- BAl2PSb2 (Imm2): PET-OMat-S (machine-learned potential) compression modulus 67 GPa